hydroxylated α-cristobalite SiO2(101) (single silanols, 4.9 OH/nm²), reaction O-H* + SiCl4 + NMe3 → O-SiCl3* + NMe3·HCl (first ligand exchange), 1.63 nm² cell; transition-state theory on HSE06-D3(BJ)//r2SCAN+rVV10 with a CCSD(T) cluster correction (remark: r2SCAN+rVV10 missed its lab check on barriers; a lower path may exist); log10 of the rate constant of crossing the barrier in s⁻¹ (from the adsorbed state, 100 °C) 0.7; log10 of the rate constant of crossing the barrier in s⁻¹ (from the adsorbed state, 200 °C) 2.9; log10 of the rate constant of crossing the barrier in s⁻¹ (from the adsorbed state, 300 °C) 4.4; log10 of the rate constant of crossing the barrier in s⁻¹ (from the adsorbed state, 400 °C) 5.4
hydroxylated cubic bixbyite In2O3(111) with 3.4 bridging OH groups per nm², reaction O-H* + O-In(acac)2* → (O)2In(acac)* + Hacac (later ligand exchange; following O-H* + In(acac)3 → O-In(acac)2* + Hacac; the grafted In is bonded to one O and one OH of the surface), 1.78 nm² cell; transition-state theory on r2SCAN+rVV10 (remark: this method missed its lab check on barriers; a higher saddle may lie on the way; may be largely strain; the products lie above the transition state); log10 of the rate constant of crossing the barrier in s⁻¹ (100 °C) -14.2; log10 of the rate constant of crossing the barrier in s⁻¹ (200 °C) -8.5; log10 of the rate constant of crossing the barrier in s⁻¹ (300 °C) -4.8; log10 of the rate constant of crossing the barrier in s⁻¹ (400 °C) -2.1
Ti(0001) with 3.4 F per nm² on its terrace, etch step *TiF + *F → TiF2(g) (the Ti is an adatom, and takes F from the terrace), 1.19 nm² cell; transition-state theory on rev-vdW-DF2//r2SCAN+rVV10 (remark: not checked against measurements; its electronic state is in doubt; r2SCAN+rVV10's magnetism here may be an artefact; the products lie above the transition state); log10 of the rate constant of crossing the barrier in s⁻¹ (25 °C) 3.9; log10 of the rate constant of crossing the barrier in s⁻¹ (250 °C) 7.8; log10 of the rate constant of crossing the barrier in s⁻¹ (600 °C) 9.9
amorphous Ta2O5 with 4.7 OH/nm², reaction O-H* + O-Ti(OiPr)3* → (O)2Ti(OiPr)2* + iPrOH (later ligand exchange; following O-H* + Ti(OiPr)4 → O-Ti(OiPr)3* + iPrOH; the grafted Ti is bonded to two O and one OH of the surface), 1.27 nm² cell; transition-state theory on ωB97M-V//r2SCAN+rVV10 (remark: r2SCAN+rVV10 missed its lab check on barriers; one patch of a glass that a learned potential made; the products lie above the transition state); log10 of the rate constant of crossing the barrier in s⁻¹ (from the start of the path, 100 °C) 10.1; log10 of the rate constant of crossing the barrier in s⁻¹ (from the start of the path, 200 °C) 10.6; log10 of the rate constant of crossing the barrier in s⁻¹ (from the start of the path, 300 °C) 10.9; log10 of the rate constant of crossing the barrier in s⁻¹ (from the start of the path, 400 °C) 11.2
α-AlF3(01-12) with one added AlF3 unit, ligand transfer F* + TiCl4 → Cl* + TiFCl3, which hands Cl to the added Al atom (originally bonded to 5 F; already with 2 Cl in place of as many F), 1.92 nm² cell; transition-state theory on r2SCAN+rVV10 (remark: this method missed its lab check on barriers; a higher saddle may lie on the way; a lower path may exist; other bonds change too; the barrier may be largely the molecule's release from another site; the products lie above the transition state); log10 of the rate constant of crossing the barrier in s⁻¹ (from the adsorbed state, 150 °C) 2.9; log10 of the rate constant of crossing the barrier in s⁻¹ (from the adsorbed state, 250 °C) 4.9; log10 of the rate constant of crossing the barrier in s⁻¹ (from the adsorbed state, 350 °C) 6.2
β-Si3N4(0001) with 6.0 NH2 and 6.0 NH per nm², etch step (*N)2(*NH)Si(NH2) + HF(g) + HF(g) → (*N)2(*NH)SiF + HF(g) + NH3(g) (HF replacing NH2, with a second HF as the proton's relay), 1.50 nm² cell; transition-state theory on ωB97M-V//r2SCAN+rVV10 with a CCSD(T) cluster correction (remark: r2SCAN+rVV10 missed its lab check on barriers; a higher saddle may lie on the way; the saddle covers only a later part of the step); log10 of the rate constant of crossing the barrier in s⁻¹ (from the adsorbed state, 25 °C) -7.4; log10 of the rate constant of crossing the barrier in s⁻¹ (from the adsorbed state, 250 °C) 1.3; log10 of the rate constant of crossing the barrier in s⁻¹ (from the adsorbed state, 600 °C) 5.9
α-Al2O3(0001), hydroxylated, 15.3 bridging OH groups/nm², reaction O-H* + VO(OiPr)3 → O-VO(OiPr)2* + iPrOH (first ligand exchange), 1.37 nm² cell; transition-state theory on ωB97M-V//r2SCAN+rVV10 (remark: r2SCAN+rVV10 missed its lab check on barriers); log10 of the rate constant of crossing the barrier in s⁻¹ (from the adsorbed state, 100 °C) -4.1; log10 of the rate constant of crossing the barrier in s⁻¹ (from the adsorbed state, 200 °C) -0.6; log10 of the rate constant of crossing the barrier in s⁻¹ (from the adsorbed state, 300 °C) 1.6; log10 of the rate constant of crossing the barrier in s⁻¹ (from the adsorbed state, 400 °C) 3.2
uncovered W(110) surface, reaction NMe2* → NMe* + CH3* (ligand's decomposition on a metal; following HNMe2 → NMe2* + H), 1.13 nm² cell; transition-state theory on r2SCAN+rVV10 (remark: not checked against measurements); log10 of the rate constant of crossing the barrier in s⁻¹ (100 °C) -3.7; log10 of the rate constant of crossing the barrier in s⁻¹ (200 °C) -0.1; log10 of the rate constant of crossing the barrier in s⁻¹ (300 °C) 2.3; log10 of the rate constant of crossing the barrier in s⁻¹ (400 °C) 4.0
(10-10)-oriented GaN functionalized with a single NH2 at every surface Ga site and a single H at every surface N site, reaction NH2* + MeOH → OMe* + NH3 (surface group's replacement), 0.99 nm² cell; transition-state theory on rev-vdW-DF2//r2SCAN+rVV10 (remark: not checked against measurements); log10 of the rate constant of crossing the barrier in s⁻¹ (from the adsorbed state, 300 °C) 3.0; log10 of the rate constant of crossing the barrier in s⁻¹ (from the adsorbed state, 400 °C) 4.3
Si0.5Ge0.5(100)-(2×1), with one H on each dimer atom, etch step (*Ge)(*GeH)(*Si)Si(OH) + H2O(g) → (*Ge)(*Si)Si(OH)2 + *GeH2 (H2O breaking the Si-Ge dimer bond), at the Si that starts bonded to O at 1.66, Si at 2.36, Ge at 2.40 and Ge at 2.46 Å, whose 2.46 Å bond breaks, 1.22 nm² cell; transition-state theory on HSE06-D3(BJ)//r2SCAN+rVV10 (remark: r2SCAN+rVV10 missed its lab check on barriers; one random arrangement of the alloy); log10 of the rate constant of crossing the barrier in s⁻¹ (from the adsorbed state, 25 °C) -9.2; log10 of the rate constant of crossing the barrier in s⁻¹ (from the adsorbed state, 250 °C) 0.0; log10 of the rate constant of crossing the barrier in s⁻¹ (from the adsorbed state, 600 °C) 4.8
TiN(111) capped by a complete NH layer occupying the next N layer's sites, reaction N-H* + Zr(NMe2)4 → N-Zr(NMe2)3* + HNMe2 (first ligand exchange), 0.93 nm² cell; transition-state theory on r2SCAN+rVV10 (remark: this method missed its lab check on barriers; a higher saddle may lie on the way; crowded by its periodic images); log10 of the rate constant of crossing the barrier in s⁻¹ (from the adsorbed state, 100 °C) 6.8; log10 of the rate constant of crossing the barrier in s⁻¹ (from the adsorbed state, 200 °C) 7.9; log10 of the rate constant of crossing the barrier in s⁻¹ (from the adsorbed state, 300 °C) 8.6; log10 of the rate constant of crossing the barrier in s⁻¹ (from the adsorbed state, 400 °C) 9.1
H-covered Ge(111), reaction H* + H* → H2(g) (recombinative desorption) at two neighbouring top atoms (Ge-H and Sn-H), 1.25 nm² cell; transition-state theory on r2SCAN+rVV10 (remark: this method missed its lab check on barriers); log10 of the rate constant of crossing the barrier in s⁻¹ (300 °C) 1.1; log10 of the rate constant of crossing the barrier in s⁻¹ (400 °C) 2.9; log10 of the rate constant of crossing the barrier in s⁻¹ (500 °C) 4.2